Simulation summary

Calculations on ordered LaGa₀.₈Al₀.₂(101) surface (P4/mmm) (film thickness 3.6 Å) with DFT-HSE06 (remark: doubtful) yield an electronic density of states near the Fermi level (within about 0.2 eV) of 1.058 states/eV per atom.
Calculations on the (010) face of tin bismuth selenide (Sn₅BiSe₆) (C2/m) (film thickness 18.6 Å) with vdW-DF-C09 yield an electronic density of states near the Fermi level (within about 0.2 eV) of 0.280 states/eV per atom.
With DFT-r2SCAN, we obtain for the (100) face of hafnium copper germanide (Hf₂CuGe₂) (C2/m) (film thickness 8.9 Å) an electronic density of states near the Fermi level (within about 0.2 eV) of 0.537 states/eV per atom.
With DFT (LDA), we obtain for the (101) face of Ca-Ni-Sn compound CaNi₄Sn₂ (I4/mcm) (film thickness 13.6 Å) an electronic density of states near the Fermi level (within about 0.2 eV) of 0.679 states/eV per atom.